Simulation summary

An Os-on-Si substitution in β-Si3N4 (q = +2, S = 1, approx. Cs point group) was studied in DD-PBE0 on HSE06 geometries (remark: the ground state is unsure), where its total nitrogen spin population equals 0.87 electrons, its total osmium spin population equals 1.05 electrons and its total silicon spin population equals 0.09 electrons.